Simulation summary

We ran r2SCAN+rVV10 on the reaction CH(CH3)2* → H* + C3H6(g) (β-hydride elimination; the group's β H atom goes to a surface Si atom that is two bonds from its site) at the two atoms of one dimer (Si-CH(CH3)2 and Si-H) on otherwise adsorbate-free Si(001)-(2×1) (cell cross-section 2.36 nm² parallel to the surface) (remark: a state with two lone dangling bonds may have a lower, spin-polarized form) and found that its ZPE correction to the reaction energy, with separated products as the final state is -0.17 eV.
We ran r2SCAN+rVV10 on the reaction Ge (adatom) + Si (top layer) → Ge (top layer) + Si (adatom) (an adatom's exchange into the top layer) on clean strained-Si (001) surface (2×1, −3.0% in-plane strain) (cell cross-section 2.22 nm² parallel to the surface) and found that its change in zero-point energy on reaction is 0.00 eV.